Calculated properties

| Crystal | Space group | Theory | Result |
|---|---|---|---|
| Ga9Pd4La11 | Cmmm | r²SCAN | principal EFG component Vzz at the Pd site 17.7 ×10²¹ V/m²; η of the EFG at Pd 0.46; magnitude of the Pd quadrupole coupling constant 283 MHz; max. NQR freq. (Pd) 81.7 MHz |
| lithium cobalt(II) phosphate (LiCoPO4) | C2/c | r2SCAN+U | principal EFG component Vzz at the Li site -0.23 ×10²¹ V/m²; η of the EFG at Li 0.05; magnitude of the Li quadrupole coupling constant 0.226 MHz; max. NQR freq. (Li) 0.113 MHz; principal EFG component Vzz at the Co site -8.35 ×10²¹ V/m²; η of the EFG at Co 1 |
| Zn2TaTi | P4/mmm | r²SCAN | principal EFG component Vzz at the Ti site 1.82 ×10²¹ V/m²; η of the EFG at Ti 0.00; magnitude of the Ti quadrupole coupling constant 10.8 MHz; max. NQR freq. (Ti) 2.32 MHz; principal EFG component Vzz at the Ta site 20.1 ×10²¹ V/m²; η of the EFG at Ta 0.00 |
| AgMg2Ca8 | C2/m | r²SCAN | principal EFG component Vzz at the Mg site -0.56 ×10²¹ V/m²; η of the EFG at Mg 0.28; magnitude of the Mg quadrupole coupling constant 2.68 MHz; max. NQR freq. (Mg) 0.792 MHz; principal EFG component Vzz at the Ag site 5.03 ×10²¹ V/m²; η of the EFG at Ag 0.69 |
| PtRuYGe2 | I-4m2 | r²SCAN | principal EFG component Vzz at the Ge site -4.89 ×10²¹ V/m²; η of the EFG at Ge 0.33; magnitude of the Ge quadrupole coupling constant 23.2 MHz; max. NQR freq. (Ge) 3.83 MHz |
| Ac4O4(PO4)Cl | Pmn21 | r²SCAN | principal EFG component Vzz at the P site 0.73 ×10²¹ V/m²; η of the EFG at P 0.10; principal EFG component Vzz at the Cl site -4.30 ×10²¹ V/m²; η of the EFG at Cl 0.35; magnitude of the Cl quadrupole coupling constant 8.49 MHz; max. NQR freq. (Cl) 4.33 MHz |
| Be2BiRbF8 | R32 | r²SCAN | principal EFG component Vzz at the Rb site 5.55 ×10²¹ V/m²; η of the EFG at Rb 0.00; magnitude of the Rb quadrupole coupling constant 17.9 MHz; max. NQR freq. (Rb) 8.96 MHz; principal EFG component Vzz at the Bi site -11.3 ×10²¹ V/m²; η of the EFG at Bi 0.00 |
| Sn2Ir2La5 | Cmce | r²SCAN | principal EFG component Vzz at the Sn site 27.1 ×10²¹ V/m²; η of the EFG at Sn 0.19 |
| C15H13AgN8O3 | P-1 | r2SCAN+rVV10 | principal EFG component Vzz at the Ag site 11.0 ×10²¹ V/m²; η of the EFG at Ag 0.39 |
| Na2In2B2P4O18H2 | P21/c | r²SCAN | principal EFG component Vzz at the Na site -0.51 ×10²¹ V/m²; η of the EFG at Na 0.36; magnitude of the Na quadrupole coupling constant 1.28 MHz; max. NQR freq. (Na) 0.653 MHz; principal EFG component Vzz at the In site -1.14 ×10²¹ V/m²; η of the EFG at In 0.99 |
| AlCr4Ta | F-43m | r²SCAN | principal EFG component Vzz at the Ta site 0.00 ×10²¹ V/m²; principal EFG component Vzz at the Cr site -3.09 ×10²¹ V/m²; η of the EFG at Cr 0.00; magnitude of the Cr quadrupole coupling constant 11.2 MHz; max. NQR freq. (Cr) 5.61 MHz; principal EFG component Vzz at the Al site 0.00 ×10²¹ V/m² |
| ZrPdSrS3 | P21/m | r²SCAN | principal EFG component Vzz at the Sr site 2.87 ×10²¹ V/m²; η of the EFG at Sr 0.76; magnitude of the Sr quadrupole coupling constant 21.2 MHz; max. NQR freq. (Sr) 3.36 MHz; principal EFG component Vzz at the Zr site -5.49 ×10²¹ V/m²; η of the EFG at Zr 0.75 |
| Zn3Mo4Zr2C3 | C2/c | r²SCAN | principal EFG component Vzz at the Zr site 4.37 ×10²¹ V/m²; η of the EFG at Zr 0.54; magnitude of the Zr quadrupole coupling constant 18.6 MHz; max. NQR freq. (Zr) 5.32 MHz |
| Ca2AlO3Cl | P4/nmm | r2SCAN+rVV10 | principal EFG component Vzz at the Al site 1.36 ×10²¹ V/m²; η of the EFG at Al 0.00; magnitude of the Al quadrupole coupling constant 4.83 MHz; max. NQR freq. (Al) 1.45 MHz; principal EFG component Vzz at the Cl site -0.34 ×10²¹ V/m²; η of the EFG at Cl 0.00 |
| C6H7BrO3 | P212121 | r2SCAN+rVV10 | principal EFG component Vzz at the Br site 73.3 ×10²¹ V/m²; η of the EFG at Br 0.12; magnitude of the Br quadrupole coupling constant 547 MHz; max. NQR freq. (Br) 274 MHz |
| RuMg2Sc3 | Cmmm | r²SCAN | principal EFG component Vzz at the Ru site 2.96 ×10²¹ V/m²; η of the EFG at Ru 0.83; magnitude of the Ru quadrupole coupling constant 33.0 MHz; max. NQR freq. (Ru) 8.97 MHz |
| TiIn2MgO6 | R3 | r²SCAN | principal EFG component Vzz at the Mg site 0.64 ×10²¹ V/m²; η of the EFG at Mg 0.00; magnitude of the Mg quadrupole coupling constant 3.09 MHz; max. NQR freq. (Mg) 0.927 MHz; principal EFG component Vzz at the Ti site 1.58 ×10²¹ V/m²; η of the EFG at Ti 0.00 |
| KBaAg2Te4 | I4mm | r2SCAN+rVV10 | principal EFG component Vzz at the Ba site 2.27 ×10²¹ V/m²; η of the EFG at Ba 0.00; magnitude of the Ba quadrupole coupling constant 12.9 MHz; max. NQR freq. (Ba) 6.46 MHz |
| Ga4InAu | C2/m | r²SCAN | principal EFG component Vzz at the In site -5.83 ×10²¹ V/m²; η of the EFG at In 0.79; magnitude of the In quadrupole coupling constant 109 MHz; max. NQR freq. (In) 17.2 MHz |
| SnLa3Sb2 | Immm | r2SCAN+rVV10 | principal EFG component Vzz at the Sn site 9.78 ×10²¹ V/m²; η of the EFG at Sn 0.81; principal EFG component Vzz at the Sb site -0.41 ×10²¹ V/m²; η of the EFG at Sb 0.64; magnitude of the Sb quadrupole coupling constant 5.36 MHz; max. NQR freq. (Sb) 1.50 MHz |
| Ba2P7Br | P21/m | r2SCAN+rVV10 | principal EFG component Vzz at the Br site -3.82 ×10²¹ V/m²; η of the EFG at Br 0.55; magnitude of the Br quadrupole coupling constant 28.5 MHz; max. NQR freq. (Br) 14.9 MHz |
| Y4Ru3 | I-43m | r²SCAN | principal EFG component Vzz at the Y site 5.90 ×10²¹ V/m²; η of the EFG at Y 0.00; principal EFG component Vzz at the Ru site 8.93 ×10²¹ V/m²; η of the EFG at Ru 0.00; magnitude of the Ru quadrupole coupling constant 99.3 MHz; max. NQR freq. (Ru) 29.8 MHz |
| NiMg2K3F9 | P-3m1 | r2SCAN+U | principal EFG component Vzz at the Mg site 0.016 ×10²¹ V/m²; η of the EFG at Mg 0.05; magnitude of the Mg quadrupole coupling constant 0.075 MHz; max. NQR freq. (Mg) 0.022 MHz; principal EFG component Vzz at the Ni site 0.00 ×10²¹ V/m² |
| InCuLa | P-62m | r²SCAN | principal EFG component Vzz at the La site 5.03 ×10²¹ V/m²; η of the EFG at La 0.43; magnitude of the La quadrupole coupling constant 25.1 MHz; max. NQR freq. (La) 5.27 MHz; principal EFG component Vzz at the In site 6.16 ×10²¹ V/m²; η of the EFG at In 0.19 |
| ordered Ta0.5Nb0.5O2 | I41md | r²SCAN | principal EFG component Vzz at the Ta site 9.21 ×10²¹ V/m²; η of the EFG at Ta 0.44; magnitude of the Ta quadrupole coupling constant 706 MHz; max. NQR freq. (Ta) 148 MHz; principal EFG component Vzz at the Nb site -2.05 ×10²¹ V/m²; η of the EFG at Nb 0.42 |
| MgIn4SnS8 | R3m | r²SCAN | principal EFG component Vzz at the Mg site -0.03 ×10²¹ V/m²; principal EFG component Vzz at the Sn site -1.87 ×10²¹ V/m²; η of the EFG at Sn 0.00 |
| Cu2AgSe2 | P-3m1 | r2SCAN+rVV10 | principal EFG component Vzz at the Ag site -2.10 ×10²¹ V/m²; η of the EFG at Ag 0.05; principal EFG component Vzz at the Cu site 1.96 ×10²¹ V/m²; η of the EFG at Cu 0.02; magnitude of the Cu quadrupole coupling constant 10.4 MHz; max. NQR freq. (Cu) 5.21 MHz |
| WTi5C6 | C2/m | r²SCAN | principal EFG component Vzz at the W site 0.80 ×10²¹ V/m²; η of the EFG at W 0.14 |
| La3Sb2O | Pnma | r2SCAN+rVV10 | principal EFG component Vzz at the O site 0.62 ×10²¹ V/m²; η of the EFG at O 0.60; magnitude of the O quadrupole coupling constant 0.387 MHz; max. NQR freq. (O) 0.109 MHz |
| C7H4FeN3O2S2 | P-1 | r2SCAN+rVV10 | principal EFG component Vzz at the Fe site -5.73 ×10²¹ V/m²; η of the EFG at Fe 0.78 |
| C10H8CoN14 | C2/c | r2SCAN+rVV10 | principal EFG component Vzz at the Co site -11.3 ×10²¹ V/m²; η of the EFG at Co 0.97; magnitude of the Co quadrupole coupling constant 115 MHz; max. NQR freq. (Co) 22.1 MHz |
| Mg3LaP3 | R-3 | r²SCAN | principal EFG component Vzz at the La site -2.42 ×10²¹ V/m²; η of the EFG at La 0.00; magnitude of the La quadrupole coupling constant 12.1 MHz; max. NQR freq. (La) 2.59 MHz; principal EFG component Vzz at the Mg site -0.76 ×10²¹ V/m²; η of the EFG at Mg 0.46 |